First-principles data

## TaO2I in Cmcm
r2SCAN+rVV10 results
ΔH_f: -2.4 eV/atom